Si(110)–V3Si interface, with interfacial P by r2SCAN with HSE06 band edges (remark: this method failed its lab check) → electron barrier 0.38 eV, hole barrier 0.74 eV
Si(110)–ScSi interface, with interfacial Ba by r2SCAN with HSE06 band edges (remark: this method failed its lab check) → electron barrier 0.45 eV, hole barrier 0.67 eV